Calculated properties

We ran HSE06@PBE on SiGeN2O (space group P21) and found that its calculated band-gap energy is 5.45 eV.
When BaPb₂As₂O₈ (space group #1) (+2% biaxial strain parallel to (010)) is calculated with SevenNet-l3i5 (machine-learned potential), the mean atomic volume is 16.7 Å^3/atom.